{"formula": "sulphur (S)", "sg": "C2221, No. 20", "xc": "DD-RSH-CAM", "calculated band gap [eV]": 3.5, "lab value": "S (Fddd): band gap 2.6 eV (300 K)"}
{"formula": "Sn2SiGe2", "sg": "R3m, No. 160", "case": "at 8 GPa", "xc": "vdW-DF3-opt1", "density of states within about 0.2 eV of the Fermi level [states/eV per atom]": 0.119}
{"formula": "PbBePAs", "sg": "I212121, No. 24", "xc": "PET-OMat-S (machine-learned potential)", "remark": "without LO-TO splitting", "highest zone-center phonon [cm-1]": 535}
{"formula": "Y2SiS", "sg": "C2/m", "xc": "optB88-vdW", "density of states within about 0.4 eV of the Fermi level [states/eV per atom]": 0.250}
{"formula": "RuW2", "sg": "P4/mmm, No. 123", "case": "on the lattice of Ta2Ru", "xc": "WC", "density of states within about 0.2 eV of the Fermi level [states/eV per atom]": 1.417}
{"formula": "Sn3CuAu4", "sg": "Pmm2, No. 25", "xc": "DFT-HSE06", "formation energy [eV/atom]": 0.0}
{"formula": "CaAu3B", "sg": "P4mm", "xc": "DFT-PBEsol", "lowest optical phonon at the zone centre (negative if imaginary) [cm⁻¹]": 41.47}
{"formula": "GeP2", "sg": "Pa-3", "case": "at 4 GPa", "xc": "DFT-HSE06", "density of states within about 0.4 eV of the Fermi level [states/eV per atom]": 0.157}
{"formula": "NaAl2S3I", "sg": "Cm", "case": "-2.25% biaxial strain in the (001) plane, other dimensions held", "xc": "DFT-HSE06", "calculated smallest direct gap [eV]": 3.498}
{"formula": "Ca2Rh2Ag", "sg": "Immm", "xc": "DFT-PBEsol", "lowest optical phonon at the zone centre (negative if imaginary) [cm⁻¹]": 76.44}
{"formula": "VRbOBr2Cl2", "sg": "C2, No. 5", "xc": "DFT-r2SCAN", "transverse speed of sound in a polycrystal [km/s]": 1.194, "elastic Debye temperature [K]": 129.5}
{"formula": "GaZn3O4", "sg": "I-42m, No. 121", "xc": "optB88-vdW", "density of states within about 0.2 eV of the Fermi level [states/eV per atom]": 0.101}